MgO in Fm3̄m, Sc-B pair (ScMg–BMg), charge +1, Cs symmetry, atom: the defect's B, with 3 O and 3 Mg as neighbours by r2SCAN → single-atom spring constant k_max along the stiffest direction with all other atoms clamped 19.3 eV/Å², middle eigenvalue of the on-site force-constant matrix with all other atoms held fixed 17.5 eV/Å², on-site force constant along the softest direction (all other atoms fixed) 16.5 eV/Å²
gaseous GeCl2(NMe2), name: dichloro(dimethylamido)germanium by G0W0@ωB97X-D3(BJ)//ωB97X-D3(BJ) (remark: not checked against measurements) → binding energy of the occupied level numbered 13 from the HOMO, degenerate sets counted once 13.9 eV, binding energy of the occupied level numbered 14 from the HOMO, degenerate sets counted once 14.5 eV, binding energy of the occupied level numbered 15 from the HOMO, degenerate sets counted once 15.7 eV, binding energy of the occupied level numbered 16 from the HOMO, degenerate sets counted once 15.9 eV, binding energy of the occupied level numbered 17 from the HOMO, degenerate sets counted once 16.2 eV, binding energy of the occupied level numbered 18 from the HOMO, degenerate sets counted once 17.6 eV
the gas-phase protolysis Pt(CH3)2(cod) + CH3CH2OH → Pt(CH3CH2O)(CH3)(cod) + CH4, cod: 1,5-cyclooctadiene by ωB97X-D3(BJ) → reaction entropy ΔSr (298 K, 1 bar) -37.2 J/(mol K), reaction zero-point energy change ΔE_ZPE -1.8 kJ/mol
bare (111)-oriented nickel surface, ordered monolayer of the alkyne C20H38 (R-C≡CH → RCC* + ½ H2, R = octadecyl), packing density 3.85 molecules/nm², 1 per supercell by optB88-vdW on rev-vdW-DF2 geometries (remark: not checked against measurements; noisy by about 0.05 eV) → surface work function prior to functionalisation 5.40 eV
the reaction Hf(N(CH3)2)3Cp(g) + SiCl4(g) → HfSi(s) + 4 C2H4(g) + 3 HCN(g) + 4 HCl(g) by RPBE//rev-vdW-DF2 (remark: this method missed its lab check, putting depositions too far uphill) → ΔEel for the reaction 9.09 eV, ΔG at 200 °C with each gas at 1 bar 1.65 eV, ΔG at 300 °C with each gas at 1 bar 0.28 eV, ΔG at 400 °C with each gas at 1 bar -1.07 eV
rock-salt CaO with 1 Mg for Ca in 16 formula units, stress-free, space group Im-3m by r²SCAN+rVV10 (remark: not checked against measurements) → average Ca–ligand bond length 2.379 Å, d_min of Ca bonds 2.355 Å, CN_eff(Ca) 6, maximum displacement d_max of Ca from its ideal site 0.03 Å, average Mg–ligand bond length 2.279 Å, d_min of Mg bonds 2.279 Å
HfO₂ on Si(110) with an interfacial SiO₂ layer, interstitial H (charge +1; 1.2 Å into the amorphous HfO2 from the SiO2/HfO2 interface nearest the channel's lower face; nearest its centre are H at 0.0 Å, O at 1.0 Å and O at 2.4 Å) in a stack by PBEsol on HSE06 geometries (remark: atoms' shifts narrowly missed their lab check; one small model of the interface) → change in initial-state O 1s binding energy caused by the defect at one atom 1.0 Å from its centre 1.62 eV, change in initial-state O 1s binding energy caused by the defect at one atom 2.4 Å from its centre 0.46 eV, change in initial-state Hf 4f binding energy caused by the defect at one atom 2.5 Å from its centre 0.42 eV, change in initial-state O 1s binding energy caused by the defect at one atom 2.5 Å from its centre 0.22 eV, change in initial-state Hf 4f binding energy caused by the defect at one atom 2.7 Å from its centre 0.59 eV, change in initial-state Hf 4f binding energy caused by the defect at one atom 2.8 Å from its centre 0.48 eV
melt-quenched amorphous InGaZnO₄ (quench rate 3 K/ps), O atom (bonded to 1 In, 1 Ga and 1 Zn; to 1 In, 1 Ga and 2 Zn without the defect; 3.34 Å from the defect) at an O vacancy with one H 2.2 Å away (charge -1; as H on metal; the missing O was bonded to 1 In, 1 Ga and 2 Zn; the metals nearest to the vacant site are Ga at 1.7 Å, Zn at 1.8 Å, Zn at 2.3 Å, In at 2.4 Å and Zn at 2.9 Å) by HSE06 on r²SCAN geometries (remark: such values missed their lab check; a learned potential made the glass; metals trap two of the electrons, and in HSE06 such forms are almost never as stable as charge +1) → ¹⁷O quadrupolar coupling constant C_Q 4.67 MHz
clean monoclinic HfO₂(1̄11) surface, one impact of a neutral 25 eV Ar atom, at 30° polar incidence onto a 0 K slab, trajectory passing 0.55 Å from Hf 1.2 Å below the top and 1.68 Å from O 0.6 Å below the top, evaluated at the projectile's force maximum by r²SCAN+rVV10 on r²SCAN geometries (remark: not checked against measurements; one trajectory, not a mean) → potential energy V (zero for the slab at rest with the projectile far away) 18.82 eV
B1-phase AlN with Ga occupying 16.7% and Gd occupying 16.7% of cation sites, σ = 0, single SQS configuration, Al₃₂Ga₈Gd₈N₄₈ by HSE06 on r²SCAN+rVV10 geometries (remark: the same calculation in r2SCAN+rVV10 missed its lab check) → ΔE relative to wurtzite 461.8 meV per formula unit
ZrSiO4 in I41/amd, Al on Si's site next to interstitial H, charge -1, spin 1/2, about C1 symmetry, nucleus: Zr with 8 O at 2.17 to 2.34 Å and 1 H at 2.49 Å, with the most spin by HSE06 (remark: hardly checked against measurements for such a metal; this charge is never the stable one; much of the isotropic part may be the PAW potential's error; the isotropic part is numerically unsure by about 3 MHz; the orbital term is left out, and may be large; the isotropic part lacks core polarization) → zirconium-91 principal hyperfine coupling (smallest in magnitude) 123 MHz, A(⁹¹Zr) principal value (middle in magnitude) 138 MHz, A(⁹¹Zr) principal value (largest in magnitude) 211 MHz
an O vacancy with added 2 Cl near the interface of amorphous SiO2 on amorphous InGaZnO4, 1.3 Å into the amorphous InGaZnO4 from interface 1 by HSE06 (remark: one site in one model) → M_tot (spin) for charge state +2 0.00 μ_B
Sc-doped antipolar orthorhombic Pbca Hf₀.₂₅Zr₀.₇₅O₂ with 12.5% Sc on the cation sites and 3.12% charge-compensating O vacancies on the O sites, σ = 0, single SQS configuration, Zr₂₁Hf₇Sc₄O₆₂ by LDA (remark: not checked against measurements) → smallest pseudocubic lattice constant 4.988 Å, intermediate edge length of the pseudocubic cell 5.049 Å, longest pseudocubic lattice parameter 5.157 Å
amorphous 3:1:1 indium-gallium-zinc oxide, O atom (bonded to 2 In and 1 Ga; 3.82 Å from the defect) at an O vacancy with one H 3.6 Å away (charge -1; as H on metal; the missing O was bonded to 2 In and 1 Zn; the metals nearest to the vacant site are In at 1.6 Å, In at 2.1 Å, In at 2.2 Å, Zn at 2.6 Å and Zn at 3.1 Å) by r2SCAN (remark: not checked against measurements; a learned potential made the glass; it may ionize in a larger cell; metals trap two of the electrons, and in HSE06 such forms are almost never as stable as charge +1; without the cell's charged background, about 0.2 eV higher per unit of positive charge; with the core hole its sign may differ) → O 1s BE shift (initial state only) vs. mean O BE of the defect-free film 0.26 eV, defect-induced initial-state shift in the O 1s binding energy of the same atom 0.22 eV
Si(100)-(2×1), with one H on each dimer atom, reaction Si-H* + SiH3Me → Si-SiH2Me* + H2 (ligand exchange on a hydrogen-ended surface), 1.18 nm² cell by transition-state theory on rev-vdW-DF2//r²SCAN+rVV10 (remark: not checked against measurements; a lower path may exist) → decadic logarithm of the rate of passage over the barrier (s⁻¹ per empty site) starting from gas at 1 Torr and 100 °C -25.8, decadic logarithm of the rate of passage over the barrier (s⁻¹ per empty site) starting from gas at 1 Torr and 200 °C -19.9, decadic logarithm of the rate of passage over the barrier (s⁻¹ per empty site) starting from gas at 1 Torr and 300 °C -16.0, decadic logarithm of the rate of passage over the barrier (s⁻¹ per empty site) starting from gas at 1 Torr and 400 °C -13.2, base-10 logarithm of the forward reaction rate constant (s⁻¹) from the adsorbed complex at 100 °C -19.2, base-10 logarithm of the forward reaction rate constant (s⁻¹) from the adsorbed complex at 200 °C -12.7
beta-Si₃N₄, Rh in an interstitial position (Rhᵢ), charge +2, spin 1/2, about Ci symmetry, nucleus: Si with 4 N at 1.70 to 1.78 Å, 2.81 Å from the atom with the most spin, mean of 2 alike by HSE06 (remark: the isotropic part lacks core polarization) → ²⁹Si a_iso -0.28 MHz, anisotropic HF interaction constant b for ²⁹Si (defined by A∥ = a + 2b) -0.72 MHz
amorphous 2:3:1 indium-gallium-zinc oxide, In atom (bonded to 6 O; to 5 O without the defect; 2.71 Å from the defect) at interstitial H (charge +1; as a hydroxyl; nearest metals Ga at 2.6 Å, Zn at 2.6 Å, In at 2.7 Å, In at 2.7 Å and In at 2.7 Å) by LAK on r²SCAN geometries (remark: such values missed their lab check, which had only other elements; a learned potential made the glass; the structure isn't a minimum in HSE06; includes a lasting rearrangement of the glass) → C_Q(¹¹⁵In) -167 MHz
bare (0001)-oriented cobalt surface, surface Co atom (bonded to 9 Co, and to 2 C and Co of the adsorbate; 0.2 Å above the adsorbate-free surface's top heavy atom; one of 2 alike) beside intact adsorbed CoCp2, adsorbed at a surface density of 1.19 × 10¹⁴ per cm² by r²SCAN on r²SCAN+rVV10 geometries (remark: partly dissociated, with a bond stretched by over 18%; at best metastable, as a reacted form is lower) → ground-state q_Bader(Co) 0.13 e, Co Bader charge (core-hole state, incl. hole charge) 0.02 e, ground-state local spin moment of Co 1.77 μ_B, local spin moment ms(Co) with the core hole present 0.47 μ_B
monoclinic Ga₂O₃, Hf-Be pair (HfGa–BeGa), charge +1, spin 1/2, on the Ga site with 4 O at a mean 1.84 Å and the Ga site with 6 O at a mean 2.00 Å, about C1 symmetry, nucleus: O with 1 Be at 1.61 Å and 2 Ga at 1.83 to 1.95 Å, 2.67 Å from the atom with the most spin by DD-PBE0 on HSE06 geometries → ¹⁷O A_iso -2.69 MHz, ¹⁷O dipolar hyperfine coupling T (A∥ = a_iso + 2T) -3.69 MHz, electric quadrupole interaction constant eQV_zz/h of O-17 5.53 MHz, spin density integrated over the atom's Voronoi cell 0.019 electrons
amorphous SiO2 with 1.4 free OH per nm², etch step (*O)3Si(OH) + HF(g) + HF(g) → (*O)3SiF + HF(g) + H2O(g) (HF replacing OH, with a second HF as the proton's relay), at the Si that starts bonded to O at 1.62, O at 1.64, O at 1.64 and O at 1.66 Å, whose 1.62 Å bond breaks, 1.45 nm² cell by r²SCAN+rVV10 (remark: one patch of a glass that a learned potential made; one site of one small amorphous model; other bonds change too; the surface is metastable, as it has a lower form) → vibrational zero-point correction to ΔE‡ with respect to the pre-reaction adsorption complex -0.06 eV
AlP (F-43m) with Si on 6.25% of the P sites (1.5×10²¹ cm⁻³), periodic array of neutral dopants, at the undoped r2SCAN lattice, no spin-orbit coupling by r2SCAN (remark: not checked against measurements; its carriers are neither clearly free nor bound) → normalised unfolded VB group velocity vs. the undoped VB, at the one-hole-per-dopant Fermi level 1, spectral weight retained by the unfolded valence band at the level one hole per dopant would reach 52 %, Si share of the valence band at the Fermi level for one hole per dopant 19 %, undoped-host share of the valence band on the replaced atom at the Fermi level for one hole per dopant 5.2 %
solid Y2(OtBu)2(C5H5)4, molecular crystal, sp. gr. P21/c, Z(primitive) = 2, assumed isotypic with the Er analogue by r²SCAN+rVV10//rev-vdW-DF2 (remark: the same calculation in rev-vdW-DF2 missed its lab check on differences between like compounds; melting and decomposition are ignored; a very soft mode may overstate the entropy and pressure) → log₁₀(P_sat/Pa) at 25 °C -12.7, log₁₀(P_sat/Pa) at 200 °C -1.0, log₁₀(P_sat/Pa) at 250 °C 0.8, log₁₀(P_sat/Pa) at 300 °C 2.4, T_sub(P_vap = 1 Torr) 564 K
amorphous 1:2:1 indium-gallium-zinc oxide, H atom (of a hydroxyl; nearest O at 0.974 and 2.38 Å; its O has In at 2.16 Å (which has 5 O), In at 2.24 Å (5 O), In at 2.65 Å (5 O)) at an O vacancy holding two H (charge +2; as one H on metal and a hydroxyl; the missing O was bonded to 2 In, 1 Ga and 1 Zn; nearest metals Zn at 2.0 Å, In at 2.2 Å, In at 2.3 Å, Ga at 2.5 Å and In at 3.4 Å) by HSE06 on r²SCAN geometries (remark: such values missed their lab check, which had only other elements; a learned potential made the glass) → ²H quadrupole coupling C_Q (eQV_zz/h) 0.277 MHz, electric-field-gradient (EFG) asymmetry η 0.05
Fe6/MoS₂ monolayer, freestanding, with 1 in 16 top S atoms vacant, energetically best arrangement flat on the substrate by r²SCAN+rVV10 (remark: the flat form isn't level) → shortest Fe-Fe internuclear distance in the cluster 2.25 Å, min. distance to a surface sulfur atom 2.23 Å, overall charge state of the cluster from Bader charge analysis 2.00 e, Σm_Hirshfeld over the cluster atoms (spin only) 18.0 μ_B, adhesion energy from a single-point free-cluster reference at the supported geometry (positive if bound) 7.31 eV
CaF₂ in Fm3̄m, vacancy-La pair (VCa–LaCa), charge -1, atom: Ca with 8 F at 2.25 to 2.41 Å, 3.8 Å from the defect by PBEsol ΔSCF on r²SCAN geometries (remark: such values missed their lab check, which had only other elements) → ΔEB(Ca 2p) relative to the perfect crystal -0.65 eV
polar orthorhombic Hf₀.₅Zr₀.₅O₂ (space group 29) with cation-site Sc at 12.5% and compensating O vacancies on 3.12% of the O sublattice, biaxially strained (-2%) (111) film, single Hf₁₄Zr₁₄Sc₄O₆₂ SQS, coherent polarization reversal through the tetragonal structure by r²SCAN+rVV10 (remark: the polar phase is strongly distorted) → transition-state cell volume normalised by the number of cation sites 33.01 Å³, calculated band gap (at the transition state) 4.2 eV
V diffusion in bulk hcp Ru by r2SCAN (remark: this method missed its lab check) → energy of substitutional V above the most favourable V configuration there 0.00 eV, relative energy of the substitutional V–vacancy pair on Ru sites, referenced to the most stable V state there 2.81 eV
interstitial O near the orthorhombic Hf₀.₅Zr₀.₅O₂(100)/amorphous SiO₂ interface, 0.8 Å into amorphous SiO₂ from interface 2, bonded to 1 O + 1 Si at charge +2 and to 1 Hf + 2 Si at charge -2 by TASK (remark: one site in one model; includes a wider rearrangement of the stack; its rebonding leaves an atom further out short of a bond; the same calculation in HSE06 missed its lab check) → Hubbard U of the defect level, U_eff, with q = +1 as the middle charge state 0.60 eV
CHCCHCCF₂* → CCCHCCF₂* + H* step on the (101) face of Al/Cu-terminated θ-CuAl₂ by rev-vdW-DF2 (remark: the surface itself rearranges) → TS C···H distance (bond cleavage) 1.70 Å, abs(ν_imag) at the TS, rigid slab 695 1/cm, net QTAIM charge on the adsorbate in the transition state -2.86 e, ZPE correction to Ea,fwd -0.16 eV
ferroelectric LiNbO3 in R3c, Bi on Li's site by r²SCAN with HSE06 band edges (remark: an unsure finite-size correction) → E_ZPL (electron capture, initial charge +4) 2.97 eV, relaxation energy E_rel (electron capture, initial charge +4) 1.11 eV, ⟨ħω⟩ (e⁻ capture, initial q = +4) 70 meV, lower bound on the Huang–Rhys factor S for electron capture in charge state +4 15.9, classical barrier for nonradiative electron capture in the +4 charge state 0.78 eV, emission FWHM at 300 K for electron capture in charge state +4 0.70 eV
H₂ adsorbed on Rh(111) already carrying 4.0 CHC adsorbates per square nanometre, slab cell with a surface area of 1.01 nm² by rev-vdW-DF2 (remark: this method missed its lab check on clean surfaces; the surface itself rearranges; an adsorbed state may be short-lived; it may split as it lands) → ΔΔE_ads vs. clean surface (positive = weaker binding) 0.18 eV
alpha-Al₂O₃, Al self-interstitial (Alᵢ), overall spin moment 0 μB when the defect charge is +3, 1 μB when it is +2 by HSE06 (remark: one charge is never the lowest (negative U)) → charge-state transition level (3+/2+) referenced to the VBM 6.91 eV, charge-state transition level (3+/2+) under the CBM 1.20 eV